DFT results

* monoclinic HfO2, carbon at an interstitial site, charge +3, spin 1/2, about C1 symmetry, nucleus: Hf with 7 O at 2.03 to 2.23 Å and 1 C at 2.62 Å, 2.62 Å from the atom with the most spin: r2SCAN on HSE06 geometries (remark: this charge is never the stable one; the isotropic part lacks core polarization) ¹⁷⁷Hf Fermi contact hyperfine interaction 13.4 MHz, b(¹⁷⁷Hf) in A∥ = a + 2b -0.56 MHz